Calculated properties

[r2SCAN on r2SCAN+rVV10 geometries] bare (0001)-oriented slab of hexagonal La2O3, surface O atom (bonded to 5 La; 2.0 Å below the adsorbate-free surface's top heavy atom) beside the adsorbed product of the step HfCl4 → HfCl3* + Cl*, surface concentration Γ = 0.83 nm⁻² (remark: the product may have lower forms): atoms-in-molecules (AIM) charge on O in the ground state = -1.37 e
[r2SCAN molecular dynamics] (111)-oriented Si slab with each top Si atom singly terminated by H, recoil ejection of H from the surface, topmost H, bonded to 1 surface Si atom, initial velocity along the outward normal, 1.15 nm² supercell, T = 0 K (remark: this method missed its lab check on differences between elements' cohesive energies; from the kinematics of one elastic head-on hit from behind, so not a sputtering threshold): kinematic minimum of the He ion energy for producing the threshold recoil = 5.52 eV, kinematic minimum of the Ne ion energy for producing the threshold recoil = 19.6 eV, kinematic minimum of the Ar ion energy for producing the threshold recoil = 36.9 eV, kinematic minimum of the Kr ion energy for producing the threshold recoil = 75.5 eV, kinematic minimum of the Xe ion energy for producing the threshold recoil = 117 eV, electron energy at which the maximum energy transfer T_max equals the threshold recoil energy = 1.63 keV
[HSE06-D3(BJ)//r2SCAN+rVV10] otherwise clean Si0.5Ge0.5(001)(2×1) of an unrelaxed epilayer lattice-locked to silicon, −2.0% biaxial strain, reaction SiH2* → SiH* + H* (decomposition of an adsorbed fragment; the group's H moves to a surface Si atom that is two bonds from its site) bridging the two atoms of one dimer (Si and Si), 2.36 nm² supercell (remark: r2SCAN+rVV10 missed its lab check on barriers; one random arrangement of the alloy): forward activation energy = 1.28 eV, backward reaction barrier = 1.05 eV
[r2SCAN on r2SCAN+rVV10 geometries] silylated SiO2 (α-cristobalite, (101) face) with 2.4 –OSi(CH₃)₃ and 2.4 residual OH per nm², reacted H2O2 (split into CH4O (with CH3 from the slab, with no bond to the surface) and OH (on Si)), surface concentration Γ = 0.61 nm⁻² (remark: one of several forms of this termination; other products may be lower): E_vac(with adsorbate) − E_vac(without adsorbate) = 0.34 eV
[DFT (LDA)] monoclinic HfO2, space group P21/c, with Si substituted on 6.25% of the cation sublattice, εxx = εyy = +2% referred to the polar phase's (001) plane, this phase's own lowest-energy orientation, one SQS realization, Hf30Si2O64 (remark: not checked against measurements): short lattice constant of the pseudocubic cell = 5.047 Å, pseudocubic lattice parameter bpc, with apc ≤ bpc ≤ cpc = 5.050 Å, longest edge of the pseudocubic cell = 5.311 Å
[rev-vdW-DF2] IrH(PF3)3 on the Si-terminated IrSi(011) surface (axes b < a < c): closest Ir(ads)–Si(surf) contact = 2.56 Å, shortest Ir-Ir bond length at the adsorbate/surface interface = 2.91 Å, closest H(ads)–Ir(surf) contact = 1.74 Å, longest Ir–P bond in the adsorbed species = 2.24 Å, longest F–P bond in the adsorbed species = 1.58 Å, r(Ir–H) within the adsorbate = 1.91 Å
[RPBE on r2SCAN geometries] V2N (P-31m), Cu migration by the vacancy mechanism, on V's site, paired with a vacancy of V (remark: the same calculation in r2SCAN missed its lab check): diffusion activation energy at constant vacancy concentration = 2.36 eV
[PBEsol on rescaled r2SCAN geometries] copper (Cu) (#225), freestanding (111) thin film (t = 0.83 nm), 4-layer slab (remark: this method missed its lab check on elements' work functions): work function = 4.91 eV